First-principles data

1. GeH₄ on Si(111) terminated by one H atom per surface Si atom, coverage 0.87 per nm², intact: r²SCAN+rVV10 (remark: not checked against measurements) adsorption energy (negative if bound) -0.12 eV